Simulation summary

Task: estimate the r²SCAN result for Ag2Cr2O7 (space group C2/m, monoclinic).
Answer: lattice constant a 7.337 Å, lattice constant b 9.062 Å and lattice constant c 4.884 Å

Task: estimate the r²SCAN result for HfO4Ti (space group Pnc2, orthorhombic).
Answer: lattice constant a 5.030 Å, lattice constant b 4.758 Å and lattice constant c 5.654 Å

Q: What does r²SCAN+D3(BJ) give for an arsenic dopant on a tantalum site (As_Ta) (site 2 of 2) in 6R-S2Ta (space group R3m, rhombohedral) (1 of 8 replaced)?
A: The lattice constant a is 3.370 Å, the lattice constant c is 36.09 Å, the mean distance from the doped site to its 6 nearest neighbours is 2.627 Å and the change in volume per atom is 2.675 %.

Task: estimate the r²SCAN result for Co2Mn3Ni5Pt2 (space group Pm, monoclinic).
Answer: lattice constant a 5.181 Å, lattice constant b 3.678 Å and lattice constant c 8.113 Å

Task: estimate the r²SCAN+D3(BJ) result for a scandium dopant on an arsenic site (Sc_As) (6-fold site) in As2Se3 (space group C2/m, monoclinic) (1 of 12 replaced).
Answer: lattice constant a 13.64 Å, lattice constant b 3.742 Å, lattice constant c 9.515 Å, mean distance from the doped site to its 6 nearest neighbours 2.696 Å and change in volume per atom 0.337 %

Q: What does r²SCAN give for a manganese dopant on an antimony site (Mn_Sb) in Pt2SbSe3 (space group P-3, trigonal) (1 of 6 replaced)?
A: The lattice constant a is 7.653 Å, the lattice constant c is 5.044 Å, the mean distance from the doped site to its 6 nearest neighbours is 2.837 Å and the change in volume per atom is -0.829 %.

Q: What does PBEsol give for Al substituting for Ge (14-fold site) in MnRu4Ge3 (space group I4/mmm) (1 in 12)?
A: The lattice constant a is 4.216 Å, the lattice constant c is 11.90 Å, the mean distance from the doped site to its 14 nearest neighbours is 2.752 Å and the change in volume per atom is -0.422 %.

Task: estimate the r²SCAN result for FrCoBr3 (space group P63/mmc).
Answer: lattice constant a 7.712 Å and lattice constant c 6.301 Å

Task: estimate the r²SCAN result for CuCo3Ni2S8 (space group R3m).
Answer: lattice constant a 6.622 Å and lattice constant c 16.34 Å

Task: estimate the r²SCAN result for a manganese dopant on a tungsten site (Mn_W) (14-fold site) in TaW7 (space group Pm-3, cubic) (1.79% Mn doping).
Answer: lattice constant a 5.073 Å, mean distance from the doped site to its 14 nearest neighbours 2.928 Å and change in volume per atom -0.434 %

Q: What does r²SCAN give for an yttrium dopant on an indium site (Y_In) in L12 InPt3 (space group Pm-3m, cubic) (1 of 8 replaced)?
A: The lattice constant a is 4.030 Å, the mean distance from the doped site to its 12 nearest neighbours is 2.878 Å and the change in volume per atom is 0.792 %.

Q: What does HSE06 give for a germanium dopant on an oxygen site (Ge_O) (site 1 of 2) in orthorhombic GaLaO3 (1 of 24 replaced)?
A: The lattice constant a is 6.251 Å, the lattice constant b is 7.521 Å, the lattice constant c is 5.761 Å, the mean distance from the doped site to its 2 nearest neighbours is 2.157 Å and the change in volume per atom is 12.95 %.

Q: What does r²SCAN give for a tungsten dopant on a zirconium site (W_Zr) (next to 12 Cr and 4 Zr) in AlCr8Zr3 (space group P3m1, trigonal) (1 of 9 replaced)?
A: The lattice constant a is 4.961 Å, the lattice constant c is 8.000 Å, the mean distance from the doped site to its 16 nearest neighbours is 2.914 Å and the change in volume per atom is -1.253 %.

Task: estimate the r²SCAN result for a boron dopant on an oxygen site (B_O) in Ba4In2O (space group P21/m, monoclinic) (1 of 4 replaced).
Answer: lattice constant a 8.647 Å, lattice constant b 7.565 Å, lattice constant c 8.898 Å, mean distance from the doped site to its 4 nearest neighbours 2.798 Å and change in volume per atom -1.256 %

Q: What does r²SCAN give for CoSY2 (space group P21/m, monoclinic)?
A: The lattice constant a is 3.948 Å, the lattice constant b is 3.863 Å, the lattice constant c is 11.34 Å, the density is 5.243 g/cm³, the mean distance to the nearest neighbour is 2.626 Å and the mean distance from Co to its 2 nearest neighbours is 2.251 Å.

Task: estimate the PBEsol result for Au5Sb3 (space group Pmm2, orthorhombic).
Answer: lattice constant a 7.610 Å, lattice constant b 7.612 Å and lattice constant c 2.932 Å